Calculated properties

Calculations on AlH(CH3)2 adsorbed on Al-terminated RuAl(100) precovered with 2.5 Me-amd per nm² (1.61 nm² cell, Me-amd: N,N'-dimethylacetamidinate) with optB88-vdW//rev-vdW-DF2 (remark: the same calculation in rev-vdW-DF2 missed its lab check on clean surfaces; the clean surface's cell may differ in width) yield a change in adsorption energy relative to the clean surface (positive = weaker binding) of 0.19 eV. With HSE06 on r2SCAN geometries, we obtain for a Zn atom (bonded to 4 O; 2.22 Å from the defect) at interstitial H (charge +1; as a hydroxyl; nearest metals Zn at 2.2 Å, Zn at 2.4 Å, Zn at 2.4 Å, Zn at 2.5 Å and Zn at 3.2 Å) in amorphous In-Ga-Zn oxide (In:Ga:Zn = 2:1:3) (remark: such values missed their lab check; a learned potential made the glass; includes a lasting rearrangement of the glass) a zinc-67 quadrupolar coupling C_Q of 33.0 MHz. Calculations on a Si–vacancy defect pair (Si$_{\mathrm{Y}}$–v$_{\mathrm{O}}$) in cubic yttrium(III) oxide (No. 206) (charge -1, on the Y site with 6 O at 2.25 to 2.33 Å, atom: Y with 5 O at 2.14 to 2.38 Å, 2.4 Å from the defect) with PBEsol ΔSCF on r2SCAN geometries (remark: such values missed their lab check, which had only other elements) yield an Y 3d BE shift referenced to the same crystallographic site in the pristine host of -0.44 eV and an Y 3d XPS chemical shift vs. the mean of all yttrium sites in the defect-free crystal of -0.47 eV. With HSE06-D3(BJ)//r2SCAN+rVV10, we obtain for the ligand transfer F* + PCl3 → Cl* + PFCl2, which hands Cl to a top Hf atom (originally bonded to 5 F and 3 O) on F-terminated m-HfO$_2$($\bar{1}$11) (18.3 F nm⁻²) (surface area of 1.31 nm² per cell) (remark: not checked against measurements; other bonds change too; the product has a lower form; the starting site has a lower form; the surface is metastable, as it has a lower form) a net reaction energy including product desorption, relative to the separated reactants of 0.87 eV and a desorption energy of the gaseous reaction product of 0.80 eV. With r²SCAN, we obtain for a Zn atom (bonded to 4 O; 3.59 Å from the defect) at an O vacancy (charge +2; the missing O was bonded to 3 Ga; nearest metals Ga at 1.5 Å, Ga at 2.0 Å, Ga at 2.8 Å, Ga at 3.0 Å and Ga at 3.4 Å) in amorphous Ga-Zn-O with Ga:Zn = 5:1 (remark: not checked against measurements; a learned potential made the glass; without the cell's charged background, about 0.2 eV higher per unit of positive charge; with the core hole its sign may differ) a ΔE$_B$(Zn 1s, initial state) with respect to the pristine-film Zn average of -0.54 eV and an initial-state zinc 1s core-electron binding energy minus that of the same atom without the defect of -0.36 eV. With r²SCAN, we obtain for amorphous Si$_3$N$_4$ with one added Zr atom (defect charge +1, energetically preferred site of each cell, arithmetic mean over cells) (remark: a learned potential made the glass; the guest binds to a flaw of the glass in some cells; an electronic state is unsure) a Bader charge of Zr of 1.91 e and a total magnetic moment of 1 Bohr magnetons. Calculations on a single W adatom at a B step (with a triangular microfacet) of Re(0001) with RPBE yield a ΔE(terrace → step foot) of -0.770 eV. Calculations on a surface Al atom (bonded to 3 O, and to N of the adsorbate; 0.6 Å above the adsorbate-free surface's top heavy atom) beside the adsorbed product of the step NH3 → NH2* + H* (NH3 dissociates at a bond to H) on bare α-Al$_2$O$_3$ (0001) substrate (adsorbate coverage of 0.73 per nm²) with PBEsol ΔSCF on r2SCAN+rVV10 geometries (remark: its calibration, in a metal, may not carry over; the product may have lower forms) yield a BE(Al 2p3/2) relative to E$_{vac}$ of the surface prior to adsorption (single-line experimental calibration) of 77.99 eV. Calculations on a free-standing 0.79 nm thick (001) film of W2N (I41/amd) (12 atomic layers, both faces W-terminated and cut 0.14 Å above the next N layer, 300 K, current along the less conductive in-plane <100> axis) with r²SCAN (remark: not checked against measurements) yield a ballistic-limit G/W (chemical potential shift Δμ = -0.2 eV) of 6.70 G₀/nm, a ballistic-limit G/W (chemical potential shift Δμ = -0.1 eV) of 6.13 G₀/nm, a ballistic-limit G/W (chemical potential shift Δμ = +0.1 eV) of 3.96 G₀/nm and a ballistic-limit G/W (chemical potential shift Δμ = +0.2 eV) of 4.58 G₀/nm. Calculations on the gas-phase dissociative electron attachment e⁻ + BMe3(NHMe2) → BMe2(NHMe2) + CH3⁻ with CCSD(T)//ωB97X-D3(BJ) (remark: not checked against measurements) yield a thermodynamic threshold (T = 0 K) of 4.04 eV. Calculations on the recoil ejection of Cl from the surface of clean Mo(110) surface after addition of 10.7 Cl/nm² (0.84 nm² slab at 0 K, outermost Cl launched along the outward normal, 1 bond to substrate Mo) with r²SCAN (remark: this method missed its lab check on differences between elements' cohesive energies) yield an energy required to fully detach neutral Cl without re-optimisation of any atomic positions of 3.33 eV. With RPBE//r2SCAN+rVV10, we obtain for the reaction Sn* + 4 F* + 2 H2O(g) → Sn vacancy + SnF2(OH)2(g) + 2 HF(g) at a top Sn atom (originally bonded to 6 F) on SnF$_4$(001) (surface area of 1.65 nm² per cell) (remark: r2SCAN+rVV10 missed its lab check on which materials etch) an overall reaction energy per atom removed of 1.95 eV.